Simulation summary

compound	theory	remark	BDE(0 K) [eV]
gas-phase dissociation SiMeI3 → SiI3 + CH3	PBE0-D3(BJ)//ωB97X-D3(BJ)	not checked against measurements	3.48
the gas-phase dissociation BH3(PH3) → BH3 + PH3	r²SCAN-D4//ωB97X-D3(BJ)	not checked against measurements	1.13
gas-phase dissociation Zr(NMe2)(OH)3 → Zr(OH)3 + NMe2	PBE0-D3(BJ)//ωB97X-D3(BJ)	not checked against measurements	3.55
gas-phase bond fission of IrCl(PF3)2 yielding Ir(PF3)2 + Cl	B2GP-PLYP-D3(BJ)//ωB97X-D3(BJ)	not checked against measurements	4.49
gas-phase dissociation LaH(NHMe)2 → La(NHMe)2 + H	PBE0-D3(BJ)//ωB97X-D3(BJ)	not checked against measurements	2.76
loss of SiH3 from Si(SiH3)Cl to give SiCl in the gas phase	B2GP-PLYP-D3(BJ)//ωB97X-D3(BJ)	not checked against measurements	2.38
loss of CO from Ru(CO)(PF3) to give Ru(PF3) in the gas phase	B2GP-PLYP-D3(BJ)//ωB97X-D3(BJ)	not checked against measurements; a ground state's spin is unsure	2.17
the gas-phase dissociation VO2Br → VO2 + Br	ωB97M-V//ωB97X-D3(BJ)	not checked against measurements; unsure, as CCSD(T) disagrees	3.39
gas-phase dissociation TaO(OMe)3 → Ta(OMe)3 + O	ωB97M-V//ωB97X-D3(BJ)	not checked against measurements	7.76
the gas-phase dissociation Ta(NEt)Br3 → TaBr3 + NEt	r²SCAN-D4//ωB97X-D3(BJ)	not checked against measurements; a ground state's spin is unsure	6.17
gas-phase dissociation InMe(SiMe3) → InMe + SiMe3	CCSD(T)//ωB97X-D3(BJ)	not checked against measurements	1.04
gas-phase fragmentation of Hf(OH) into atomic hafnium and OH	B2GP-PLYP-D3(BJ)//ωB97X-D3(BJ)	not checked against measurements; an atom's spin-orbit lowering may be too small	5.68
gas-phase bond fission of RhO2 yielding RhO + O	PBE0-D3(BJ)//ωB97X-D3(BJ)	not checked against measurements	3.92
loss of PH3 from Mo(CO)4(PH3) to give Mo(CO)4 in the gas phase	PBE0-D3(BJ)//ωB97X-D3(BJ)	not checked against measurements	1.40
gas-phase dissociation GaCl(NEtMe) → Ga(NEtMe) + Cl	B2GP-PLYP-D3(BJ)//ωB97X-D3(BJ)	not checked against measurements	2.46
the gas-phase dissociation ZrCl4(SMe2) → ZrCl4 + Me2S	ωB97M-V//ωB97X-D3(BJ)	not checked against measurements	0.77